Simulation summary

When HfNiGe in P6₃mc is calculated with SevenNet-0 (machine-learned potential), the formation energy is -0.74 eV per atom.
When CaMg₄Sn₃ in P4/mmm is calculated with MS-PBEl (remark: doubtful: it includes the strain energy of another functional's geometry), the formation energy is -0.30 eV per atom.
When WPt₂ in Cmcm is calculated with HSE06 (remark: doubtful: it includes the strain energy of another functional's geometry), the formation energy is -0.40 eV per atom.
We ran rev-vdW-DF2 on Y₆C₃BrCl₅ in Cm and found that its formation energy is -1.69 eV per atom.
When LuY₂Fe₃Co₆ in R-3m is calculated with PBEsol, the formation energy is -0.17 eV per atom.
When IrNiCu₅ in Cm is calculated with vdW-DF-C09 (remark: doubtful: it includes the strain energy of another functional's geometry), the formation energy is 0.09 eV per atom.
When low-temperature orthorhombic NaCN in Pmmn is calculated with r²SCAN, the formation energy is -0.33 eV per atom. As measured, NaCN (Fm-3m) has a formation enthalpy of -89.79 kJ/mol, or -0.3102 eV/atom (298 K).
When IrNiCu₂Ag₃ in Cm is calculated with HSE06, the formation energy is 0.30 eV per atom.
When Rh₅NiAl₆ in Immm is calculated with r²SCAN (remark: doubtful: it includes the strain energy of another functional's geometry), the formation energy is -1.07 eV per atom.
We ran r²SCAN on Sc₂TaNbO₈ in I-4 (remark: doubtful: it includes the strain energy of another functional's geometry) and found that its formation energy is -3.41 eV per atom.
We ran SCAN+rVV10 on Sc₂Pt₄Zn₃ in C2/m (remark: doubtful: it includes the strain energy of another functional's geometry) and found that its formation energy is -0.98 eV per atom.
We ran HSE06 on Ba₂LuWO₆ in Fm-3m (remark: doubtful: it includes the strain energy of another functional's geometry) and found that its formation energy is -2.89 eV per atom.